Q: What does r2SCAN+rVV10 give for P-3m1 Mg3Nb6O11(11-20) on top of Fd-3m Si(110)?
A: The ideal work of separation is 1.82 J/m2, the smallest cross-interface atomic separation is 1.67 Å and the potential step due to the interface dipole is -1.09 eV.